Computed values

Calculations on a Zn atom (bonded to 4 O at 1.93 to 2.04 Å) in amorphous In-Ga-Zn-O (In:Ga:Zn = 2:1:3) (no defects, quench #6) with HSE06 on r²SCAN geometries (remark: such values missed their lab check; a learned potential made the glass; the sign means little, as η is near 1) yield a quadrupole coupling C_Q of ⁶⁷Zn of 25.6 MHz. Calculations on a Zn atom (bonded to 4 O; 3.10 Å from the defect) at an O vacancy with one H 2.6 Å away (charge +1; as H on metal; the missing O was bonded to 1 In and 3 Zn; the metals nearest to the vacant site are Zn at 2.4 Å, Zn at 2.6 Å, Zn at 2.7 Å, In at 2.9 Å and Zn at 3.1 Å) in a-InZnO (In:Zn = 1:5) with HSE06 on r²SCAN geometries (remark: such values missed their lab check; a learned potential made the glass; includes a lasting rearrangement of the glass; the sign means little, as η is near 1) yield a quadrupole coupling C_Q of ⁶⁷Zn of 27.9 MHz. Calculations on a Zn atom (neighbours O at 1.92, 2.00, 2.14 and 2.41 Å; H at 1.61 Å; nearest metal Zn at 2.92 Å; 1.61 Å from the defect) at interstitial H (charge -1; as H on metal; nearest metals Zn at 1.6 Å, Zn at 1.6 Å, Zn at 2.8 Å, Zn at 2.9 Å and Zn at 3.2 Å) in a-GaZnO (Ga:Zn = 1:5) with HSE06 on r²SCAN geometries (remark: such values missed their lab check; a learned potential made the glass; usually not the lowest form at this charge; includes a lasting rearrangement of the glass) yield a quadrupole coupling C_Q of ⁶⁷Zn of -20.8 MHz and a field-gradient asymmetry η of 0.62. Calculations on a Zn atom (bonded to 4 O; 3.98 Å from the defect) at an O vacancy holding one H (charge +1; as H on metal; the missing O was bonded to 4 Zn; nearest metals Zn at 1.7 Å, Zn at 1.9 Å, Zn at 2.1 Å, Zn at 2.4 Å and Zn at 3.4 Å) in amorphous Ga-Zn oxide (Ga:Zn = 1:2) with LAK on r²SCAN geometries (remark: such values missed their lab check; a learned potential made the glass) yield a quadrupole coupling C_Q of ⁶⁷Zn of 35.1 MHz. With LAK on r²SCAN geometries, we obtain for a Zn atom (bonded to 4 O; to 5 O without the defect; 3.92 Å from the defect) at an O vacancy (charge +2; the missing O was bonded to 2 In and 2 Zn; nearest metals Zn at 1.9 Å, In at 1.9 Å, Zn at 2.0 Å, In at 2.5 Å and Zn at 3.0 Å) in amorphous In-Zn oxide (In:Zn = 1:2) (remark: such values missed their lab check; a learned potential made the glass) a quadrupole coupling C_Q of ⁶⁷Zn of 27.3 MHz. With LAK on r²SCAN geometries, we obtain for a Zn atom (bonded to 4 O; 2.68 Å from the defect) at interstitial H (charge -1; as H on metal; nearest metals In at 1.7 Å, Zn at 2.7 Å, Zn at 2.9 Å, Ga at 3.3 Å and Ga at 3.8 Å) in amorphous In-Ga-Zn-O (In:Ga:Zn = 2:3:1) (remark: such values missed their lab check; a learned potential made the glass; usually not the lowest form at this charge; includes a lasting rearrangement of the glass) a quadrupole coupling C_Q of ⁶⁷Zn of -17.0 MHz. Calculations on a Zn atom (bonded to 4 O; 2.80 Å from the defect) at an O vacancy holding two H (charge +2; as one H on metal and a hydroxyl; the missing O was bonded to 2 In and 1 Ga; nearest metals Ga at 1.7 Å, In at 2.3 Å, In at 2.9 Å, In at 3.3 Å and Zn at 3.4 Å) in amorphous In-Ga-Zn-O (In:Ga:Zn = 3:1:1) with LAK on r²SCAN geometries (remark: such values missed their lab check; a learned potential made the glass; includes a lasting rearrangement of the glass) yield a quadrupole coupling C_Q of ⁶⁷Zn of 15.2 MHz. With HSE06 on r²SCAN geometries, we obtain for a Zn atom (neighbours O at 1.94, 1.99 and 2.04 Å; H at 1.64 Å; nearest metal Zn at 2.70 Å; 1.64 Å from the defect) at an O vacancy with one H 2.1 Å away (charge -1; as H on metal; the missing O was bonded to 2 Ga and 1 Zn; the metals nearest to the vacant site are Ga at 1.4 Å, Ga at 1.4 Å, Zn at 2.1 Å, In at 3.1 Å and Zn at 3.1 Å) in amorphous In-Ga-Zn-O (In:Ga:Zn = 1:1:2) (remark: such values missed their lab check; a learned potential made the glass; metals trap two of the electrons, and in HSE06 such forms are almost never as stable as charge +1) a quadrupole coupling C_Q of ⁶⁷Zn of -23.2 MHz and a field-gradient asymmetry η of 0.47. With r²SCAN, we obtain for a Zn atom (bonded to 5 O; 3.65 Å from the defect) at interstitial H (charge +1; as a hydroxyl; nearest metals Ga at 2.4 Å, Ga at 2.5 Å, Ga at 2.9 Å, Ga at 3.0 Å and Ga at 3.0 Å) in a-GaZnO (Ga:Zn = 5:1) (remark: such values missed their lab check; a learned potential made the glass) a quadrupole coupling C_Q of ⁶⁷Zn of -11.1 MHz and a field-gradient asymmetry η of 0.78. Calculations on a Zn atom (bonded to 4 O; 1.72 Å from the defect) at an O vacancy (charge +2; the missing O was bonded to 1 Ga and 3 Zn; nearest metals Zn at 1.7 Å, Ga at 2.3 Å, Ga at 2.6 Å, Zn at 2.8 Å and Zn at 2.8 Å) in amorphous In-Ga-Zn-O (In:Ga:Zn = 1:3:6) with r²SCAN (remark: such values missed their lab check; a learned potential made the glass; includes a lasting rearrangement of the glass) yield a quadrupole coupling C_Q of ⁶⁷Zn of 38.3 MHz and a field-gradient asymmetry η of 0.24. With HSE06 on r²SCAN geometries, we obtain for a Zn atom (bonded to 4 O; 2.53 Å from the defect) at interstitial H (charge -1; as a hydroxyl; nearest metals Zn at 2.3 Å, Zn at 2.5 Å, Zn at 2.5 Å, Zn at 2.6 Å and Ga at 2.9 Å) in amorphous In-Ga-Zn-O (In:Ga:Zn = 1:1:4) (remark: such values missed their lab check; a learned potential made the glass; it may ionize in a larger cell; metals trap two of the electrons, and in HSE06 such forms are almost never as stable as charge +1; includes a lasting rearrangement of the glass) a quadrupole coupling C_Q of ⁶⁷Zn of 26.6 MHz. Calculations on a Zn atom (bonded to 3 O; to 4 O without the defect; 2.59 Å from the defect) at an O vacancy (charge 0; the missing O was bonded to 2 In, 1 Ga and 1 Zn; nearest metals In at 1.7 Å, In at 1.9 Å, Zn at 2.6 Å, Ga at 3.2 Å and Ga at 3.3 Å) in amorphous In-Ga-Zn-O (In:Ga:Zn = 5:1:3) with HSE06 on r²SCAN geometries (remark: such values missed their lab check; a learned potential made the glass) yield a quadrupole coupling C_Q of ⁶⁷Zn of 57.3 MHz. With HSE06 on r²SCAN geometries, we obtain for a Zn atom (bonded to 3 O and 1 H; to 3 O without the defect; 1.69 Å from the defect) at an O vacancy holding two H (charge +2; as one H on metal and a hydroxyl; the missing O was bonded to 2 Ga and 1 Zn; nearest metals Zn at 1.7 Å, Ga at 1.8 Å, Ga at 3.0 Å, Ga at 3.1 Å and Ga at 3.6 Å) in a-GaZnO (Ga:Zn = 1:1) (remark: such values missed their lab check; a learned potential made the glass; includes a lasting rearrangement of the glass) a quadrupole coupling C_Q of ⁶⁷Zn of -32.4 MHz. Calculations on a Zn atom (bonded to 4 O; 3.73 Å from the defect) at interstitial H (charge +1; as a hydroxyl; nearest metals Ga at 2.4 Å, Ga at 2.5 Å, Ga at 2.5 Å, Zn at 2.6 Å and In at 3.1 Å) in amorphous In-Ga-Zn-O (In:Ga:Zn = 1:3:2) with r²SCAN (remark: such values missed their lab check; a learned potential made the glass) yield a quadrupole coupling C_Q of ⁶⁷Zn of -21.9 MHz and a field-gradient asymmetry η of 0.83. Calculations on a Zn atom (bonded to 4 O; 3.29 Å from the defect) at interstitial H (charge -1; as H on metal; nearest metals Ga at 1.5 Å, Ga at 3.3 Å, Zn at 3.3 Å, Ga at 3.3 Å and Ga at 3.4 Å) in a-GaZnO (Ga:Zn = 2:1) with HSE06 on r²SCAN geometries (remark: such values missed their lab check; a learned potential made the glass; usually not the lowest form at this charge; includes a lasting rearrangement of the glass) yield a quadrupole coupling C_Q of ⁶⁷Zn of 28.8 MHz. With LAK on r²SCAN geometries, we obtain for a Zn atom (bonded to 4 O; 2.91 Å from the defect) at interstitial H (charge +1; as a hydroxyl; nearest metals Zn at 2.3 Å, Zn at 2.5 Å, In at 2.6 Å, In at 2.9 Å and Zn at 2.9 Å) in a-InZnO (In:Zn = 1:3) (remark: such values missed their lab check; a learned potential made the glass; includes a lasting rearrangement of the glass; the sign means little, as η is near 1) a quadrupole coupling C_Q of ⁶⁷Zn of -17.9 MHz. Calculations on a Zn atom (bonded to 4 O; 2.02 Å from the defect) at an O vacancy (charge +2; the missing O was bonded to 1 In and 3 Zn; nearest metals Zn at 1.8 Å, Zn at 2.0 Å, In at 2.7 Å, Zn at 2.7 Å and In at 3.3 Å) in amorphous In-Zn oxide (In:Zn = 2:1) with LAK on r²SCAN geometries (remark: such values missed their lab check; a learned potential made the glass) yield a quadrupole coupling C_Q of ⁶⁷Zn of 27.4 MHz. With r²SCAN, we obtain for a Zn atom (neighbours O at 1.83, 1.86 and 1.91 Å; nearest metal Ga at 2.94 Å; 2.4 Å from the defect) at an O vacancy (charge +2; the missing O was bonded to 4 Zn; nearest metals Zn at 2.3 Å, Zn at 2.4 Å, Zn at 2.4 Å, Zn at 3.3 Å and Zn at 3.4 Å) in amorphous InGaZnO4 (remark: such values missed their lab check; a learned potential made the glass) a quadrupole coupling C_Q of ⁶⁷Zn of 56.3 MHz and a field-gradient asymmetry η of 0.33. With HSE06 on r²SCAN geometries, we obtain for a Zn atom (bonded to 4 O at 1.91 to 2.01 Å) (the lower in coupling of 2 such) in amorphous In-Ga-Zn-O (In:Ga:Zn = 5:1:6) (no defects, quench #7) (remark: such values missed their lab check; a learned potential made the glass) a quadrupole coupling C_Q of ⁶⁷Zn of 18.9 MHz.